Computed values

## MnCaRb2Br6 [R-3]
r²SCAN+U+rVV10 results
mean Bader atomic volume of rubidium: 30.0 Å³
mean Bader atomic volume of calcium: 13.3 Å³
mean Bader atomic volume of manganese: 12.0 Å³
mean Bader atomic volume of bromine: 39.6 Å³

## InPd6Sb2 [P-62m]
DFT-r2SCAN results
shear modulus: 39.8 GPa
Young's modulus E: 109 GPa
Poisson ratio: 0.37
crystallographic density Dx: 10.7 g/cm3
modulus of hydrostatic compression: 133 GPa
AU: 0.61

## SnSrK2Te4 [I-42m]
r²SCAN+rVV10 results
n(K 3p) per atom summed over filled states: 6.0
occupied K 3p band center relative to the valence band maximum: -13.63 eV
n(Sn 5s) per atom summed over filled states: 1.4
occupied Sn 5s band center relative to the valence band maximum: -7.47 eV
n(Sn 5p) per atom summed over filled states: 2.3
n(Te 5s) per atom summed over filled states: 1.8

## AlZrIr2 [I4/mmm]
DFT-r2SCAN results
ρλ along the worst axis: 227 ×10⁻¹⁶ Ω m²

## Ta2NiZn2O8 [C2/c]
r²SCAN+U results
stiffness matrix element C46: 0.7 GPa

## Al3Ir2NiZrHf2 [Amm2]
DFT-r2SCAN results
NN Ni–Al separation: 2.44 Å
NN Ir–Al separation: 2.71 Å
NN Hf–Ir separation: 2.75 Å
NN Zr–Ir separation: 2.77 Å

## AuMg2Sc [F-43m]
DFT-r2SCAN results
absorptive part of the interband relative permittivity at 3 eV: 14
absorptive part of the interband relative permittivity at 5 eV: 8.7

## RhK4O4 [C2/m]
DFT-r2SCAN results
conduction-band effective mass: 13.00 m_e